DFT results

crystal  space group  case  functional  remark  energy cost of the true interstitial over the most stable form, where it replaces a host atom on its site [eV]
TaN  P-62m, no. 189  migration of the silicon interstitial  RPBE on r²SCAN geometries  not checked against measurements  2.27